Simulation summary

compound; case; functional; remark; bonded O–Si distance [Å]; d(O–Sc_ads) [Å]
OH-terminated α-cristobalite SiO₂(101) bearing 4.9 single Si–OH groups per square nanometer; "surface O atom (bonded to Si, and to Sc of the adsorbate; 0.4 Å below the adsorbate-free surface's top heavy atom) beside the adsorbed product of the step O-Sc(C5H5)2* + O3 → O-Sc(C5H5)(C5H5O3)* (earlier: ScCp3 binds at O-H and loses Cp as CpH), coverage 0.61 per nm²"; r2SCAN+rVV10; the product may have lower forms; 1.59; 1.95